DFT results

Formula & Symmetry & Method & Result \\
\hline
Rb$_{4}$La$_{3}$ScSe$_{8}$ & R-3m & r2SCAN+rVV10 & distance to the next valence band 0.00 eV \\
Cu3Au3Ga2 & R32 & r²SCAN & permittivity at 633 nm (ε1) -18; permittivity at 633 nm (ε2) 30 \\
RbAg$_{2}$VCl$_{8}$ & P-1 & r2SCAN+rVV10 & mean electron mass 4.50 electron masses \\
GaBr$_{2}$ & Pnna & r2SCAN+rVV10 & bulk modulus 14 GPa \\